DFT results

LaScPS (R3m)
functional: DFT-HSE06
calculated bandgap energy: 0.00 eV

Ca2AlNbO6 (Fm-3m)
functional: AM05
reciprocal of the direction-averaged inverse hole effective mass: 1.137 m_e
Hill shear modulus: 107.0 GPa
modulus of elasticity (Hill average): 268.4 GPa
elastic constant C11: 334.6 GPa
elastic constant C12: 106.0 GPa
elastic constant C44: 102.3 GPa

PdPt2Bi2 (R-3m), under biaxial strain of +2% in the (0001) plane, other dimensions fixed
functional: DFT-r2SCAN
density of electronic states g(E) within roughly 0.2 eV on either side of the Fermi level: 0.419 states/eV per atom
strain energy: 13.50 meV/atom
average in-plane stress (tensile positive): 4.770 GPa

Ti2Te3 (R-3m)
functional: DFT-r2SCAN
density of electronic states g(E) within roughly 0.2 eV on either side of the Fermi level: 0.773 states/eV per atom
electron spin polarization in an energy window around E_F: 93.28 %
maximum local spin moment: 0.977 μ_B

Li4SrSb2 (R-3m)
functional: DFT-PBEsol
elastic constant C13: 9.46 GPa
elastic constant C33: 67.01 GPa
elastic constant C44: 20.26 GPa
Hill-averaged Poisson ratio: 0.173
polycrystalline P-wave velocity: 4.240 km s⁻¹
transverse elastic wave velocity in the polycrystal: 2.666 km s⁻¹

HfZr2S2Se4 (P3m1)
functional: r²SCAN+D3(BJ)
remark: without LO-TO splitting
highest Γ-point phonon frequency: 323 1/cm

AgPbSeF (P4/nmm)
functional: DFT-r2SCAN
unit-cell edge length a: 4.127 Å
c: 9.525 Å
density: 8.454 g/cm^3
average nearest-neighbor distance ⟨d_NN⟩: 2.665 Å
shortest F–neighbor distance in the first coordination shell: 2.545 Å
longest F bond length in the first coordination shell: 2.545 Å

CoAl3 (P4/mmm)
functional: DFT-r2SCAN
volume: 13.8 Å^3/atom

Ba2AgP (R-3m)
functional: DFT-PBEsol
remark: doubtful
average electronic part of the relative permittivity: 11.17
directionally averaged lattice thermal conductivity κ_L at 300 K: 0.890 W m-1 K-1
300 K lattice thermal conductivity (LTC) transverse to the c axis: 0.952 W m-1 K-1
lattice thermal conductivity κ_L along c at 300 K: 0.767 W m-1 K-1
mean κ_lat of the monoisotopic crystal at T = 300 K: 0.892 W m-1 K-1
static refractive index n(0) averaged over directions: 3.342

LaLuSeS (Cm)
functional: r²SCAN+SOC
density of electronic states g(E) within roughly 0.4 eV on either side of the Fermi level: 0.422 states/eV per atom

Mg4LaAg (P4/mmm)
functional: MACE-MPA-0 (machine-learned potential)
incompressibility: 40 GPa

TiTa2WN4 (P3m1)
functional: PET-OMAD-S (machine-learned potential)
wavenumber of the lowest-lying optical phonon at the Brillouin zone centre (negative if imaginary): 90.14 1/cm